Formula  Space group  Functional  Result
MnFeIr4Ga2  P4/mmm  r2SCAN  absorptive part of the interband relative permittivity at 0.5 eV 14; absorptive part of the interband relative permittivity at 0.75 eV 12; absorptive part of the interband relative permittivity at 1 eV 17; absorptive part of the interband relative permittivity at 1.25 eV 21; absorptive part of the interband relative permittivity at 1.5 eV 21; absorptive part of the interband relative permittivity at 2 eV 22
YAg2Ga2  P4/nmm  r2SCAN  absorptive part of the interband relative permittivity at 3 eV 11; absorptive part of the interband relative permittivity at 5 eV 5.9
Mg3NiIn  C2/m  r2SCAN  absorptive part of the interband relative permittivity at 3 eV 9.5; absorptive part of the interband relative permittivity at 5 eV 2.4
Hf2Pd2Au2InAl  P-4m2  r2SCAN  absorptive part of the interband relative permittivity at 0.5 eV 33; absorptive part of the interband relative permittivity at 0.75 eV 25; absorptive part of the interband relative permittivity at 1 eV 32; absorptive part of the interband relative permittivity at 1.25 eV 26; absorptive part of the interband relative permittivity at 1.5 eV 21; absorptive part of the interband relative permittivity at 2 eV 12
Rh4Zn3Ga  P4/mmm  r2SCAN  absorptive part of the interband relative permittivity at 3 eV 12; absorptive part of the interband relative permittivity at 5 eV 3.9
Y3MgN  Pm-3m  r2SCAN  absorptive part of the interband relative permittivity at 3 eV 13; absorptive part of the interband relative permittivity at 5 eV 4.2
CaMgAuGa  Amm2  r2SCAN  absorptive part of the interband relative permittivity at 0.5 eV 67; absorptive part of the interband relative permittivity at 0.75 eV 51; absorptive part of the interband relative permittivity at 1 eV 35; absorptive part of the interband relative permittivity at 1.25 eV 23; absorptive part of the interband relative permittivity at 1.5 eV 17; absorptive part of the interband relative permittivity at 2 eV 17
La2SnBi5  Cmmm  r²SCAN+rVV10  absorptive part of the interband relative permittivity at 3 eV 15; absorptive part of the interband relative permittivity at 5 eV 6.3
Y8GaP3Te4  R-3m  r²SCAN+rVV10  absorptive part of the interband relative permittivity at 3 eV 8.2; absorptive part of the interband relative permittivity at 5 eV 10
Ir2AuZn4  Cmmm  r2SCAN  absorptive part of the interband relative permittivity at 3 eV 11; absorptive part of the interband relative permittivity at 5 eV 6.8
VRuIr  Cmcm  r2SCAN  absorptive part of the interband relative permittivity at 0.5 eV 104; absorptive part of the interband relative permittivity at 0.75 eV 75; absorptive part of the interband relative permittivity at 1 eV 64; absorptive part of the interband relative permittivity at 1.25 eV 49; absorptive part of the interband relative permittivity at 1.5 eV 42; absorptive part of the interband relative permittivity at 2 eV 42
MoMnRhSi  F-43m  r2SCAN  absorptive part of the interband relative permittivity at 0.5 eV 8.7; absorptive part of the interband relative permittivity at 0.75 eV 15; absorptive part of the interband relative permittivity at 1 eV 19; absorptive part of the interband relative permittivity at 1.25 eV 13; absorptive part of the interband relative permittivity at 1.5 eV 21; absorptive part of the interband relative permittivity at 2 eV 31
Sc6AsS5  C2/m  r2SCAN  absorptive part of the interband relative permittivity at 0.5 eV 13; absorptive part of the interband relative permittivity at 0.75 eV 3.9; absorptive part of the interband relative permittivity at 1 eV 2.2; absorptive part of the interband relative permittivity at 1.25 eV 1.7; absorptive part of the interband relative permittivity at 1.5 eV 1.6; absorptive part of the interband relative permittivity at 2 eV 1.9
DyNiAl2  Cmcm  r2SCAN  absorptive part of the interband relative permittivity at 3 eV 11; absorptive part of the interband relative permittivity at 5 eV 9.2
GdCr2Si2  I4/mmm  r2SCAN  absorptive part of the interband relative permittivity at 0.5 eV 13; absorptive part of the interband relative permittivity at 0.75 eV 24; absorptive part of the interband relative permittivity at 1 eV 20; absorptive part of the interband relative permittivity at 1.25 eV 16; absorptive part of the interband relative permittivity at 1.5 eV 13; absorptive part of the interband relative permittivity at 2 eV 25
Nb5S2  I4/mmm  r²SCAN+rVV10  absorptive part of the interband relative permittivity at 3 eV 16; absorptive part of the interband relative permittivity at 5 eV 13